Computed values

NaNpSn2I8 [P2/m, no. 10], Sn-119 Moessbauer spectrometry by DFT (r2SCAN) => δIS (Sn, rel. to CaSnO3 or SnO2) 4.02 mm/s, ΔEQ(Sn) -0.30 mm/s, electric field gradient Vzz at Sn 3.34 ×10²¹ V/m², EFG asymmetry parameter η at the Sn site 0.75
Ce3PdPt2InSn2 [Amm2, no. 38], Sn-119 Moessbauer spectrometry by DFT (r2SCAN) => δIS (Sn, rel. to CaSnO3 or SnO2) 1.81 mm/s, ΔEQ(Sn) -0.94 mm/s, electric field gradient Vzz at Sn 10.5 ×10²¹ V/m², EFG asymmetry parameter η at the Sn site 0.67
AgIn5Sn [C2/c, no. 15], Sn-119 Moessbauer spectrometry by DFT (r2SCAN) => δIS (Sn, rel. to CaSnO3 or SnO2) 2.71 mm/s, ΔEQ(Sn) -0.37 mm/s, electric field gradient Vzz at Sn 4.35 ×10²¹ V/m², EFG asymmetry parameter η at the Sn site 0.36
Mg2ZnSn2 [Ibam], 119Sn Mössbauer spectrum by DFT (r2SCAN) => δIS (Sn, rel. to CaSnO3 or SnO2) 2.34 mm/s, ΔEQ(Sn) 0.45 mm/s, electric field gradient Vzz at Sn -5.43 ×10²¹ V/m², EFG asymmetry parameter η at the Sn site 0.09